DFT results

Within HSE, V_O–H complex near the a-ZrO₂/a-Al₂O₃ interface (5.4 Å into the amorphous ZrO2 from interface 1) (remark: one site in one model; shallow levels aren't counted; the passivant doesn't stay bonded at the defect; includes a wider rearrangement of the stack; its depth differs with its charge) is found to have a stable charge state at the a-ZrO₂ VBM of 3 e and a defect charge state with the Fermi level at the conduction band edge of amorphous ZrO₂ of -1 e.